Computed values

| formula | symmetry | functional | result |
|---|---|---|---|
| Ta2VSe2S4 | Cm | r2SCAN+rVV10 | magnitude of the V quadrupole coupling constant 4.58 MHz; highest V NQR frequency 0.982 MHz; selenium electric field gradient (Vzz) -8.89 ×10²¹ V/m²; electric field gradient asymmetry η at the selenium nucleus 0.94 |
| C21H10BrClMnNO4 | P-1 | r2SCAN+rVV10 | magnitude of the Mn quadrupole coupling constant 25.8 MHz; highest Mn NQR frequency 6.86 MHz; bromine electric field gradient (Vzz) 32.8 ×10²¹ V/m²; electric field gradient asymmetry η at the bromine nucleus 0.01; magnitude of the Br quadrupole coupling constant 245 MHz; highest Br NQR frequency 123 MHz |
| TiCuB | Cmcm | r2SCAN | magnitude of the Cu quadrupole coupling constant 2.77 MHz; highest Cu NQR frequency 1.55 MHz; boron electric field gradient (Vzz) 0.26 ×10²¹ V/m²; electric field gradient asymmetry η at the boron nucleus 0.58; magnitude of the B quadrupole coupling constant 0.257 MHz; highest B NQR frequency 0.135 MHz |
| Zr2Pt9In | P4/mmm | r2SCAN | magnitude of the In quadrupole coupling constant 35.1 MHz; highest In NQR frequency 5.85 MHz |
| Ba2SrLaO4 | P2/m | r2SCAN | magnitude of the La quadrupole coupling constant 46.7 MHz; highest La NQR frequency 10.0 MHz |
| MgZn(TeO3)2 | C2/c | r2SCAN | magnitude of the Zn quadrupole coupling constant 17.6 MHz; highest Zn NQR frequency 5.17 MHz; tellurium electric field gradient (Vzz) -44.5 ×10²¹ V/m²; electric field gradient asymmetry η at the tellurium nucleus 0.08 |
| C14H15BrN2O | P21 | r2SCAN+rVV10 | magnitude of the Br quadrupole coupling constant 551 MHz; highest Br NQR frequency 276 MHz |
| LaLuO3 | R-3c | r2SCAN | magnitude of the Lu quadrupole coupling constant 880 MHz; highest Lu NQR frequency 189 MHz; oxygen electric field gradient (Vzz) 2.82 ×10²¹ V/m²; electric field gradient asymmetry η at the oxygen nucleus 0.41; magnitude of the O quadrupole coupling constant 1.74 MHz; highest O NQR frequency 0.507 MHz |
| GdCuPb | P6_3/mmc | r2SCAN | magnitude of the Cu quadrupole coupling constant 16.8 MHz; highest Cu NQR frequency 8.38 MHz; lead electric field gradient (Vzz) 7.29 ×10²¹ V/m²; electric field gradient asymmetry η at the lead nucleus 0.06 |
| NaPuCl4 | P4/mmm | r2SCAN+U | magnitude of the Cl quadrupole coupling constant 10.1 MHz; highest Cl NQR frequency 5.63 MHz |
| ZrCo2Ni4 | I4/mmm | r2SCAN | magnitude of the Co quadrupole coupling constant 26.5 MHz; highest Co NQR frequency 5.67 MHz; nickel electric field gradient (Vzz) -3.32 ×10²¹ V/m²; electric field gradient asymmetry η at the nickel nucleus 0.54; magnitude of the Ni quadrupole coupling constant 13.0 MHz; highest Ni NQR frequency 6.81 MHz |
| Ti3Ta3Sb2 | R32 | r2SCAN | magnitude of the Ta quadrupole coupling constant 445 MHz; highest Ta NQR frequency 94.4 MHz; antimony electric field gradient (Vzz) 0.73 ×10²¹ V/m²; electric field gradient asymmetry η at the antimony nucleus 0.00; magnitude of the Sb quadrupole coupling constant 9.61 MHz; highest Sb NQR frequency 2.88 MHz |
| C20H22Br2I2N8O4S2 | P-1 | r2SCAN+rVV10 | magnitude of the I quadrupole coupling constant 2099 MHz; highest I NQR frequency 630 MHz; bromine electric field gradient (Vzz) -8.32 ×10²¹ V/m²; electric field gradient asymmetry η at the bromine nucleus 0.96; magnitude of the Br quadrupole coupling constant 62.1 MHz; highest Br NQR frequency 35.5 MHz |
| SrMg2AuSn | I4mm | r2SCAN | magnitude of the Mg quadrupole coupling constant 0.411 MHz; highest Mg NQR frequency 0.109 MHz; tin electric field gradient (Vzz) 13.2 ×10²¹ V/m²; electric field gradient asymmetry η at the tin nucleus 0.00 |
| RbLaCl4 | Pnma | r2SCAN+rVV10 | magnitude of the La quadrupole coupling constant 15.1 MHz; highest La NQR frequency 3.00 MHz |
| RbBr2Cl | R3m | r2SCAN+rVV10 | magnitude of the Cl quadrupole coupling constant 46.1 MHz; highest Cl NQR frequency 23.1 MHz |
| KMgFe(PO4)2 | P2_1/c | r2SCAN+U | magnitude of the Mg quadrupole coupling constant 5.07 MHz; highest Mg NQR frequency 1.47 MHz; iron electric field gradient (Vzz) 4.05 ×10²¹ V/m²; electric field gradient asymmetry η at the iron nucleus 0.45 |
| Ba2ThPuS6 | P21/c | r2SCAN+rVV10 | magnitude of the Th quadrupole coupling constant 316 MHz; highest Th NQR frequency 89.2 MHz |
| CaIr3Ga2 | P6/mmm | r2SCAN | magnitude of the Ga quadrupole coupling constant 40.3 MHz; highest Ga NQR frequency 20.2 MHz |
| Sc2ZrAg | P4/mmm | r2SCAN | magnitude of the Zr quadrupole coupling constant 4.77 MHz; highest Zr NQR frequency 1.43 MHz; silver electric field gradient (Vzz) -4.82 ×10²¹ V/m²; electric field gradient asymmetry η at the silver nucleus 0.00 |
| Hf2SbSe6 | C2/m | r2SCAN+rVV10 | magnitude of the Sb quadrupole coupling constant 72.8 MHz; highest Sb NQR frequency 21.8 MHz |
| Mg2ZnBi2 | Ibam | r2SCAN+rVV10 | magnitude of the Zn quadrupole coupling constant 2.89 MHz; highest Zn NQR frequency 0.855 MHz; bismuth electric field gradient (Vzz) 28.7 ×10²¹ V/m²; electric field gradient asymmetry η at the bismuth nucleus 0.32; magnitude of the Bi quadrupole coupling constant 293 MHz; highest Bi NQR frequency 48.4 MHz |
| Sc3Ni6Ge2 | Im-3m | r2SCAN | magnitude of the Ni quadrupole coupling constant 10.5 MHz; highest Ni NQR frequency 5.37 MHz; germanium electric field gradient (Vzz) 2.00 ×10²¹ V/m²; electric field gradient asymmetry η at the germanium nucleus 0.00; magnitude of the Ge quadrupole coupling constant 9.48 MHz; highest Ge NQR frequency 1.58 MHz |
| Li3MnSbO6 | C2 | r2SCAN+U | magnitude of the Sb quadrupole coupling constant 87.8 MHz; highest Sb NQR frequency 24.4 MHz |
| Cs2BeSe2 | Cmmm | r2SCAN+rVV10 | magnitude of the Be quadrupole coupling constant 1.65 MHz; highest Be NQR frequency 0.827 MHz; selenium electric field gradient (Vzz) 4.69 ×10²¹ V/m²; electric field gradient asymmetry η at the selenium nucleus 0.38 |
| LaRuPN | P4/nmm | r2SCAN | magnitude of the Ru quadrupole coupling constant 39.3 MHz; highest Ru NQR frequency 11.8 MHz; phosphorus electric field gradient (Vzz) 2.24 ×10²¹ V/m²; electric field gradient asymmetry η at the phosphorus nucleus 0.00; nitrogen electric field gradient (Vzz) 1.05 ×10²¹ V/m²; electric field gradient asymmetry η at the nitrogen nucleus 0.00 |
| BaIn2ThBr8 | Pmmm | r2SCAN+rVV10 | magnitude of the In quadrupole coupling constant 46.5 MHz; highest In NQR frequency 7.68 MHz; thorium electric field gradient (Vzz) -13.4 ×10²¹ V/m²; electric field gradient asymmetry η at the thorium nucleus 0.95; magnitude of the Th quadrupole coupling constant 1007 MHz; highest Th NQR frequency 268 MHz |
| RbBiIn2I6 | R3 | r2SCAN+rVV10 | magnitude of the Bi quadrupole coupling constant 7.51 MHz; highest Bi NQR frequency 1.25 MHz |
| RbHgInBr4 | C2/m | r2SCAN+rVV10 | magnitude of the In quadrupole coupling constant 46.9 MHz; highest In NQR frequency 7.43 MHz |
| InZr3F15 | R-3c | r2SCAN | magnitude of the Zr quadrupole coupling constant 18.3 MHz; highest Zr NQR frequency 5.23 MHz |
| Sr2UMoO6 | P21/c | r2SCAN+U | magnitude of the Mo quadrupole coupling constant 0.302 MHz; highest Mo NQR frequency 0.084 MHz |
| BaCaAs2O7 | P-1 | r2SCAN | magnitude of the Ca quadrupole coupling constant 3.53 MHz; highest Ca NQR frequency 0.751 MHz |